Calculated properties

AuAg2Te2 [C2/m], -2.4% biaxial strain in the (010) plane by HSE06 -> calculated band-gap energy 0.0 eV
CoPd4In3 [P2/m] by PBEsol -> net magnetic moment μ 0.0 μ_B/atom
Ag2InBS4 [I-4] by WC -> directionally averaged hole effective mass (harmonic mean) 0.748 mₑ
HfSn2O6 [P-31m] by mBJ -> calculated band-gap energy 4.8 eV